r2SCAN+rVV10 gives C$_{16}$H$_{12}$O$_{4}$Sn (P$\bar{4}$2$_{1}$c, tetragonal) an electrons per atom (filled shells, Sn 5s) of 1.0, a band centre from the valence band top (filled shells, Sn 5s) of -7.88 eV, an electrons per atom (filled shells, Sn 5p) of 1.7, a band centre from the valence band top (filled shells, Sn 5p) of -3.13 eV, an electrons per atom (filled shells, H 1s) of 0.7 and a band centre from the valence band top (filled shells, H 1s) of -6.25 eV.
r2SCAN+rVV10 predicts that Cs$_{2}$CaI$_{3}$Br (Immm, orthorhombic) has an electrons per atom (filled shells, Cs 5p) of 6.0, a band centre from the valence band top (filled shells, Cs 5p) of -7.05 eV, an electrons per atom (filled shells, I 5p) of 5.7, a band centre from the valence band top (filled shells, I 5p) of -0.72 eV, an electrons per atom (filled shells, Br 4p) of 5.8 and a band centre from the valence band top (filled shells, Br 4p) of -1.68 eV.